Computed values

With DFT (r2SCAN), we obtain for Sn 3d in Ti2Sn (space group P63/mmc) (reference: white tin, in space group 141) an electron binding energy with the Fermi level taken as zero of 484.80 eV, a BE shift of -0.10 eV, an initial-state contribution to the binding energy shift of -0.37 eV and a BE shift due to core-hole screening of 0.27 eV.
With DFT (r2SCAN), we obtain for LuGa2 (space group Imma) a resistivity at room temperature with current parallel to a of 29 micro-ohm cm, a ρb(300 K) of 19 micro-ohm cm and an electrical resistivity along the c axis at room temperature of 29 micro-ohm cm.